DFT results

Compound & Symmetry & System & Method & DOS near E$_{F}$ (about ±0.4 eV) [states/eV per atom] \\
\hline
ordered InP$_{0.5}$Sb$_{0.5}$ & P3m1 & - & PBE & 0.061 \\
In3Te4 & R-3m & Se substituting for Te (3-fold site), 1 in 16 & rVV10 & 0.321 \\